DFT results

| crystal | symmetry | system | method | calculated band gap [eV] |
|---|---|---|---|---|
| Sr2PbSn3O9 | P4/mmm | under 4.5 GPa | HSE06 hybrid DFT | 3.45 |
| HfMn6Sn6 | P6/mmm | +1.5% (0001) biaxial strain | WC | 0.00 |
| Si2GeO6 | C222 | +2.4% (100) biaxial strain | GGA-PBEsol | 4.11 |
| ordered Si0.5Ge0.25Sn0.25 | R3m | +0.5% axial strain in the [0001] direction | GGA-PBE | 0.00 |
| pyrochlore Y2Mn2O7 | - | -2.25% axial strain in the [001] direction | PBE+U | 1.27 |
| InGaAl2P4 | R3m | - | HSE06 hybrid DFT | 1.95 |
| TiTaO4 | P-4m2 | - | rSCAN | 0.00 |
| Li4AgF5 | C2/m | - | HSE06@PBE | 4.74 |